Q: What does r2SCAN give for HfTiB4 (hafnium titanium boride) [P6/mmm]?
A: The ρ (I ∥ a) at 300 K is 5.3 μΩ-cm and the electrical resistivity along the c axis at 300 K is 7.7 μΩ-cm.

Task: estimate the r2SCAN result for ScCu4Si2 (scandium copper silicide) [P42/mnm].
Answer: ρ (I ∥ a) at 300 K 35 μΩ-cm and electrical resistivity along the c axis at 300 K 16 μΩ-cm